Calculated properties

formula & symmetry & functional & density of states at the Fermi level with spin-orbit coupling [per eV per atom] \\
\hline
AuInMgZr & Pmmm, orthorhombic & r2SCAN meta-GGA & 0.53 \\